According to r²SCAN, an O atom (bonded to 1 In, 1 Ga and 2 Zn; 3.85 Å from the defect) at interstitial H (charge -1; as a hydroxyl; nearest metals Ga at 2.1 Å, Ga at 2.3 Å, In at 2.4 Å, Zn at 2.7 Å and Zn at 3.2 Å) in amorphous indium gallium zinc oxide with an atomic ratio of In:Ga:Zn = 2:3:1 (remark: not checked against measurements; a learned potential made the glass; the structure isn't a minimum in HSE06; metals trap two of the electrons, and in HSE06 such forms are almost never as stable as charge +1; without the cell's charged background, about 0.2 eV higher per unit of positive charge; with the core hole its sign may differ) has a ΔE<sub>B</sub>(O 1s, initial state) with respect to the pristine-film O average of 0.11 eV and an initial-state chemical shift of the O 1s XPS binding energy from the same atom's defect-free value of 0.04 eV.